Calculated properties

formula; symmetry; method; remark; enthalpy of mixing ΔH_mix from the C2/m end members PdAu4In and PdAu4Sn [meV/atom]
triclinic Pd2Au8InSn; P-1, #2; SCAN+rVV10; doubtful: it includes the strain energy of another functional's geometry; -1.896